1. α-quartz SiO2 (P3221), B on Si's site next to P on Si's site, charge +1, spin 1/2, about C1 symmetry, nucleus: O with 1 B at 1.47 Å and 1 Si at 1.67 Å, with the most spin: PBEsol on HSE06 geometries isotropic ¹⁷O hyperfine coupling a -20.8 MHz, axial ¹⁷O hyperfine coupling b (A∥ = a + 2b) -60.1 MHz, quadrupole coupling eQVzz/h of ¹⁷O 7.31 MHz, net spin on the atom (in its Voronoi cell) 0.379 electrons
2. monoclinic hafnium oxide, interstitial Mo atom, charge -1, spin 1/2, about C1 symmetry, nucleus: O with 3 Hf at 2.12 to 2.14 Å and 1 Mo at 2.14 Å, 2.14 Å from the atom with the most spin: HSE06 hybrid DFT isotropic ¹⁷O hyperfine coupling a -5.30 MHz, axial ¹⁷O hyperfine coupling b (A∥ = a + 2b) -6.09 MHz, quadrupole coupling eQVzz/h of ¹⁷O -1.87 MHz, field-gradient asymmetry η 0.56, net spin on the atom (in its Voronoi cell) 0.043 electrons, net s spin on the atom (in its PAW sphere) 0.001 electrons
3. bixbyite indium oxide, F–F defect pair (F_i–F_i), charge -1, spin 1/2, about C1 symmetry, nucleus: O with 3 In at 2.13 to 2.26 Å and 1 F at 2.31 Å, with the most spin: r²SCAN on HSE06 geometries (remark: in a test radical the isotropic part was over 25% off the all-electron value) isotropic ¹⁷O hyperfine coupling a -101 MHz, axial ¹⁷O hyperfine coupling b (A∥ = a + 2b) -123 MHz
4. α-alumina, Zr atom occupying an Al lattice site, charge -1, spin 1, about C3 symmetry, nucleus: O with 4 Al at 1.84 to 2.00 Å, 3.2 Å from the atom with the most spin, mean of 3 alike: r²SCAN on HSE06 geometries (remark: in a test radical the isotropic part was over 25% off the all-electron value) isotropic ¹⁷O hyperfine coupling a -6.89 MHz, axial ¹⁷O hyperfine coupling b (A∥ = a + 2b) -0.85 MHz
5. B4 zinc oxide, P atom occupying an O lattice site, charge 0, spin 1/2, about C1 symmetry, nucleus: O with 4 Zn at 1.97 to 1.99 Å, 3.29 Å from the atom with the most spin: DD-PBE0 on HSE06 geometries isotropic ¹⁷O hyperfine coupling a -14.7 MHz, axial ¹⁷O hyperfine coupling b (A∥ = a + 2b) -6.40 MHz, quadrupole coupling eQVzz/h of ¹⁷O -0.56 MHz, net spin on the atom (in its Voronoi cell) 0.038 electrons
6. monoclinic IGZO (P2/m), Se atom occupying an O lattice site, Ga and Zn ordered in rows, charge +1, spin 1/2, on the O site with 2 Ga and 2 Zn at a mean 2.03 Å, about Cs symmetry, nucleus: O with 1 Ga at 1.86 Å and 2 Zn at 1.97 to 1.99 Å, 2.83 Å from the atom with the most spin, mean of 2 alike: PBEsol on HSE06 geometries (remark: this charge is never the stable one) isotropic ¹⁷O hyperfine coupling a -29.9 MHz, axial ¹⁷O hyperfine coupling b (A∥ = a + 2b) -14.7 MHz, quadrupole coupling eQVzz/h of ¹⁷O 4.03 MHz, net spin on the atom (in its Voronoi cell) 0.094 electrons
7. monoclinic zirconia, interstitial C atom, charge +1, spin 1/2, about C1 symmetry, nucleus: O with 1 C at 1.40 Å and 3 Zr at 2.19 to 2.41 Å, 1.4 Å from the atom with the most spin: PBEsol on HSE06 geometries (remark: this charge is never the stable one) isotropic ¹⁷O hyperfine coupling a -10.6 MHz, axial ¹⁷O hyperfine coupling b (A∥ = a + 2b) -14.9 MHz, quadrupole coupling eQVzz/h of ¹⁷O -6.41 MHz, net spin on the atom (in its Voronoi cell) 0.096 electrons